DFT results

compound  symmetry  observed  method  remark  result
RbLiCoBr4  P2_1/m  -  r²SCAN+U+rVV10 shifted to the HSE06 gap  -  n_∞ 1.74; ion-clamped dielectric constant 3.03; real refractive index (589 nm) 1.77; birefringence in the long-wavelength limit 0.033; birefringence Δn at 589 nm 0.036; Abbe number V_d 31
YbMgGe  Pnma  -  r2SCAN  -  reflectivity at 450 nm 54 %; reflectivity at 550 nm 50 %; reflectivity at 633 nm 50 %; reflectivity at 650 nm 49 %
rock-salt europium monoxide  -  bulk modulus 92 GPa  r2SCAN  -  slope of ln(magnetic moment) vs. ln(volume) 0.05; bulk modulus 105 GPa
YRh2Bi  P4/mmm  -  r2SCAN  -  formation energy -0.55 eV/atom
Hf2FeRh  Fm-3m  -  r2SCAN  -  V/N 16.6 Å^3/atom
Hf2AlGe3  Amm2  -  r2SCAN  -  absorptive part of the interband relative permittivity at 0.5 eV 36; absorptive part of the interband relative permittivity at 0.75 eV 32; absorptive part of the interband relative permittivity at 1 eV 31; absorptive part of the interband relative permittivity at 1.25 eV 26; absorptive part of the interband relative permittivity at 1.5 eV 25; absorptive part of the interband relative permittivity at 2 eV 22
Mn3NiAs4  P2/m  -  r2SCAN  -  ω_p 4.56 eV; v_F,rms 4.64 ×10⁵ m/s; electrical resistivity times electron MFP 12.7 ×10⁻¹⁶ Ω m²; minimum plasma energy ħω_p 4.37 eV; maximum Drude plasma frequency 4.66 eV; resistivity × MFP along the best axis 12.0 ×10⁻¹⁶ Ω m²
Sr5Fe3F19  Cc  -  HSE06  -  largest magnitude of the magnetisation integrated over one Fe-centred atomic sphere 4.12 μ_B; largest magnitude of the magnetisation integrated over one F-centred atomic sphere 0.11 μ_B
NbPd2Al3  P4/mmm  -  r2SCAN  -  L* value 79; CIELAB a* (+ red, − green) 1; CIELAB yellow-blue coordinate b* 11; CIELAB chroma C* 11
Tl3BiF6  C2/m  -  HSE06  -  calculated band-gap energy 3.83 eV
ErCrO4  I4_122  -  r²SCAN+U  4f levels left out; 4f moments left out  first-order pressure coefficient of the electronic gap 1.6 meV/GPa; calculated band-gap deformation potential dE_g/d ln V -0.23 eV; calculated direct band gap deformation potential ∂E_g,dir/∂ln V 0.18 eV; slope of ln(magnetic moment) vs. ln(volume) 0.40; bulk modulus 146 GPa
KMnGeF5  C2/c  -  r²SCAN+U shifted to the HSE06 gap  -  absorption threshold for vertical transitions at α = 1 μm⁻¹ 4.86 eV; calculated absorption onset relative to the band gap 0.01 eV; absorption threshold for vertical transitions at α = 10 μm⁻¹ 5.10 eV; direct absorption coefficient at 589 nm 0.00 per μm; ideal PCE at 0.5 μm absorber thickness (direct transitions only) 0.0 %